Calculated properties

Formula & Symmetry & System & Method & Remark & Result \\
\hline
O₂ adsorbate on a hydroxylated monoclinic ZrO₂(-111) surface with a bridging OH coverage of 4.5 per nm² & - & molecular adsorption, coverage 0.75 nm⁻² & HSE06-D3//r2SCAN+rVV10 & not checked against measurements & adsorption energy (negative if bound) -0.17 eV \\
elemental ruthenium (Ru) & No. 194 & Ni replacing Ru at the peak of the γ-surface path for a 1/3[-12-10] displacement on (10-10) & PBEsol on r2SCAN geometries & not checked against measurements; the reference site may not be converged & segregation energy (on the site nearest the fault plane, negative if bound) -0.087 eV; segregation energy (on the lowest site near the fault, negative if bound) -0.231 eV \\
CH3Cl adsorbed on Si-terminated MnP-type RhSi(011) (axes b < a < c) & - & - & RPBE//rev-vdW-DF2 & the same calculation in rev-vdW-DF2 missed its lab check & adsorption energy (negative if bound) 0.07 eV; formation energy (against CH4(g), HCl(g) and H2(g)) 1.01 eV \\
first transition state in the aqueous cleavage of the Si-Si bond of SiH2(OH)-SiH2SiH3 (a cluster model of silicon) by HF2⁻ & - & 3 further explicit waters, etchant at 1 mol/L, associative path; at this point: Si-F forms & B3LYP-D4/C-PCM & - & Si-Si distance (bond to the leaving group) 2.343 Å; magnitude of the imaginary frequency 116 cm-1; Si-F distance (forming bond) 2.250 Å; angle between the forming bond and the bond to the leaving group 78 degrees \\
overlayer of HfO₂ on (001)-oriented InP terminated by indium atoms & - & Hf atom (bonded to 6 O at 1.99 to 2.17 Å; 5.8 Å into the amorphous HfO2 from the interface) in a stack & PBEsol ΔSCF on HSE06 geometries & atoms' shifts narrowly missed their lab check; one small model of the interface; the frozen core made Hf's shifts 21% too large in test molecules & core-level Hf 4f binding-energy shift (relative to the mean line inside the amorphous HfO2) -0.34 eV; initial-state part of the Hf 4f shift (relative to the mean line inside the amorphous HfO2) -0.38 eV; final-state (screening) part of the Hf 4f shift (relative to the mean line inside the amorphous HfO2) 0.04 eV \\
wolfram (W) & No. 229 & bound vacancy–phosphorus pair & r²SCAN & not checked against measurements & log10 of the vacancies per host atom needed to trap half of the P (100 °C) -108.4; log10 of the vacancies per host atom needed to trap half of the P (400 °C) -60.6; log10 of the vacancies per host atom needed to trap half of the P (800 °C) -38.4 \\
silicon (100) surface (2×1) whose dimers each carry one hydrogen atom and one OH group, with all the groups on the same side of the row & - & C atom (in C9H24HfN3; bonded to 3 H and C; one of 3 alike) of the adsorbed product of the step O-H* + Hf(NEtMe)4 → O-Hf(NEtMe)3* + HNEtMe, adsorbed at a surface density of 0.85 × 10¹⁴ per cm² & r2SCAN on r2SCAN+rVV10 geometries & the product may have lower forms & Bader charge of C (ground state) 0.01 e; Bader charge of C (with the core hole, counting its charge) -1.10 e; adsorbate's gain of Bader electrons with the core hole (which overstates the charge transfer) 0.09; range of the initial-state C 1s shifts over the like atoms (highest less lowest) 0.26 eV \\
low-cristobalite SiO₂ (101) facet terminated by single silanols at 4.9/nm² & - & Hf atom (in C6H18HfMgN3O; bonded to O and 3 N) of the adsorbed product of the step Mg-O-H* + Hf(NMe2)4 → Mg-O-Hf(NMe2)3* + HNMe2 (earlier: MgCp2 binds at O-H and loses Cp as CpH, then H2O replaces the grafted group's Cp with OH, releasing CpH), adsorbed at a surface density of 0.61 × 10¹⁴ per cm² & HSE06 ΔSCF on r2SCAN+rVV10 geometries & its lab check passed, but had no case like this; its calibration, in a metal, may not carry over; the product may have lower forms; less sure for a transition metal in a compound & core-level Hf 4f7/2 binding energy (from the vacuum level of the adsorbate-free surface, calibrated to one measured line) 20.90 eV \\
polar orthorhombic (Pca21) HfO2 with Sc on 6.25% of the cation sites and compensating vacancies on 1.56% of the O sites & - & (111) film at -1% biaxial strain, one quasi-random Hf30Sc2O63 cell, single domain, axis 1 the long one and 3 along the polarization as counted from fluorite & r²SCAN & not checked against measurements & elastic constant C11 405 GPa; elastic constant C22 412 GPa; elastic constant C33 414 GPa; elastic constant C23 139 GPa; elastic constant C13 125 GPa; elastic constant C12 162 GPa \\
product complex of the gas-phase silylation Ni(CH2CHCH2)Cp + SiH4 → Ni(CH2CHCH2)(SiH3) + CpH & - & spin-zero state & r2SCAN-D4//ωB97X-D3(BJ) & not checked against measurements & enthalpy at 298 K relative to the separated reactants 11.3 kJ/mol \\
gaseous CH2ClI & - & name: chloroiodomethane & r2SCAN-D4//ωB97X-D3(BJ) & not checked against measurements & adiabatic electron affinity (the anion is in loosely held pieces) 1.35 eV; anion vertical detachment energy (the anion is in loosely held pieces) 3.13 eV \\
gaseous SiH3(dmp) & - & dmp: 3-dimethylaminopropyl & PBE0-D3(BJ) & - & dipole moment 2.29 D; HOMO energy -6.46 eV; theoretical HOMO-LUMO gap 6.21 eV; zero-point energy 507.5 kJ/mol; standard entropy at 298 K 395 J/(mol K); harmonic wavenumber of the strongest infrared band 2135 cm-1 \\